First-principles data

Si2GeN4 in #11, -2% uniaxial strain along [010] by PET-OMAD-S+D3(BJ) (machine-learned potential) → elastic strain energy 5.980 meV atom⁻¹, longitudinal stress in uniaxial tension (+) or compression (−) -8.870 GPa
RuCS in #31, -3.6% biaxial strain in the (100) plane, other dimensions held by PET-MAD-S 1.6 (machine-learned potential) → elastic strain energy 65.24 meV atom⁻¹, average in-plane stress (tensile positive) -27.55 GPa
NbW3S8, sheet, +2.4% uniaxial strain along a shortest lattice vector, other dimensions held by PET-MAD-S 1.6 (machine-learned potential) → elastic strain energy 7.389 meV atom⁻¹, 2D uniaxial stress σ (positive in tension) 3.060 N/m
SiGe2C in P-4m2, +1.5% uniaxial strain along [100], other dimensions held by PET-MAD-S 1.6 (machine-learned potential) → elastic strain energy 2.139 meV atom⁻¹, longitudinal stress in uniaxial tension (+) or compression (−) 2.798 GPa
ordered BaZr0.5Ti0.5O3 in #123, +2% biaxial strain in the (001) plane, other dimensions held by rigid-ion Morse (force field) → elastic strain energy 12.96 meV atom⁻¹, average in-plane stress (tensile positive) 7.121 GPa
ordered Ga0.5Al0.5P in #156, -1% uniaxial strain along [11-20] by PET-OMat-S+D3(BJ) (machine-learned potential) → elastic strain energy 0.865 meV atom⁻¹, longitudinal stress in uniaxial tension (+) or compression (−) -1.351 GPa
ordered MoS0.5Se1.5, 2D sheet, -1% uniaxial strain in its plane, at right angles to a shortest lattice vector by Stillinger-Weber (force field) → elastic strain energy 0.971 meV atom⁻¹, 2D uniaxial stress σ (positive in tension) -1.010 N/m
W3MoS8 in P-6m2, +3% biaxial strain in the (0001) plane by PBE+D3(BJ) → elastic strain energy 26.64 meV atom⁻¹, average in-plane stress (tensile positive) 8.016 GPa